Computed values

1. N2H4(a) → NH2NH(a) + H(a) on the Ir(111) surface with a preadsorbed fluorine density of 13.6 atoms/nm², 1.03 nm² cell: r2SCAN+rVV10//rev-vdW-DF2 (remark: not checked against measurements) ΔE_rxn (species adsorbed separately) 1.34 eV
2. hydroxylated α-cristobalite SiO2(101) with 4.9 single silanols per nm², reaction O-HfCl3* + O → O-HfOCl2* + Cl (ligand's substitution by a radical; following O-H* + HfCl4 → O-HfCl3* + HCl; the grafted Hf is bonded to one O and one OH of the surface), 1.63 nm² cell: r2SCAN+rVV10 (remark: not checked against measurements) reaction energy from separated reactants to separated products 0.12 eV
3. (100)-(2×1) Si0.5Ge0.5 with one F on each dimer atom, etch step (*Ge)(*Si)SiF2 → the surface without it + SiF2(g) (SiF2 leaving; once the site has reacted with 1 F2), at a site where one Si atom starts bonded to F at 1.59, F at 1.59, Si at 2.34, Ge at 2.38 Å, 1.22 nm² cell: HSE06-D3(BJ)//r2SCAN+rVV10 (remark: r2SCAN+rVV10 missed its lab check on desorption; one random arrangement of the alloy) overall reaction energy to the desorbed products 3.26 eV
4. W(110) (clean surface), reaction HfCl4 → HfCl4* (between the inhibitors) at a full inhibitor layer of butyl(dimethylamino)dimethylsilane (bound by SiMe2(nBu)(NMe2) → SiC8H20N* + ½ H2; 2.0 per nm²), less one molecule per cell,, 1.48 nm² cell: rev-vdW-DF2//r2SCAN+rVV10 (remark: not checked against measurements) ΔE_rxn (separated reactants → adsorbed products) -2.49 eV